DFT results

Mg2IrGa3 in Cmcm; r2SCAN meta-GGA; calculated band gap 0.0 eV
ZnIn2SnO6 in #146; DD-r²SCANH with spin-orbit coupling; calculated band gap 3.9 eV